L10 MnGa (P4/mmm), (110) surface, 15.3 Å film
functional: DFT (PBE)
WF: 4.55 eV

MnZnTe2, (10-10) film, about 11 Å thick
functional: DFT (PBE)
WF: 4.81 eV

CoAl7 (No. 10), (110) surface, 4.8 Å thick layer
functional: DFT (r2SCAN)
WF: 4.12 eV

VW2Si6 (No. 71), (001) surface, 14.3 Å thick layer
functional: DFT (r2SCAN)
WF: 4.91 eV

Ni3Fe, (111)-oriented film, approx. thickness 8 Å, Pt instead of the outermost Ni
functional: DFT (PBEsol)
WF: 5.46 eV

VCrO2Cl2, 2D slab
functional: DFT (PBEsol)
remark: doubtful
WF: 5.22 eV

SnSe2, Bi substituting for Sn in a sheet, 8.33% Bi
functional: DFT (PBE)
WF: 5.92 eV

tetragonal MoO2, (001) surface, 7.9 Å thick layer
functional: DFT (LDA)
WF: 4.36 eV
lab value: MoO2 (P21/c): work function 5.9 eV (photoemission spectroscopy)

TaVNb2S8, 2D slab
functional: DFT (PBE)
WF: 5.45 eV

HfTiSi2 (P21/m), (010) surface, 3.7 Å film
functional: DFT (PBEsol)
WF: 4.22 eV

B2 MgSc (Pm-3m), (110) surface, 15.1 Å film
functional: DFT (r2SCAN)
WF: 3.85 eV

RbHg2 (No. 74), (100) surface, 10.6 Å thick layer
functional: DFT (r2SCAN)
WF: 2.67 eV